Simulation summary

Q: What does LAK on r²SCAN geometries give for a Ga atom (neighbours O at 1.83, 1.91 and 2.02 Å; H at 1.55 Å; nearest metal Ga at 2.92 Å; 1.55 Å from the defect) at an O vacancy holding two H (charge 0; as two H on metals; the missing O was bonded to 3 Ga; nearest metals Ga at 1.9 Å, Ga at 2.3 Å, Ga at 2.7 Å, Ga at 3.0 Å and Ga at 3.3 Å) in In-Ga-O in the amorphous phase (In:Ga at. ratio 1:2) (remark: such values missed their lab check; a learned potential made the glass; includes a lasting rearrangement of the glass)?
A: The quadrupole coupling C_Q of ⁷¹Ga is -38.1 MHz and the field-gradient asymmetry η is 0.60.

Task: estimate the r2SCAN result for an H atom (of a hydroxyl; nearest O at 1.023 and 1.52 Å; its O has Zn at 2.12 Å (which has 4 O), In at 2.13 Å (5 O), In at 2.25 Å (6 O)) at interstitial H (charge +1; as a hydroxyl; nearest metals In at 2.6 Å, In at 2.7 Å, In at 2.7 Å, Zn at 2.8 Å and In at 2.9 Å) in In-Zn-O in the amorphous phase (In:Zn at. ratio 2:1) (remark: such values missed their lab check, which had only other elements; a learned potential made the glass; includes a lasting rearrangement of the glass).
Answer: quadrupole coupling C_Q of ²H 0.143 MHz and field-gradient asymmetry η 0.02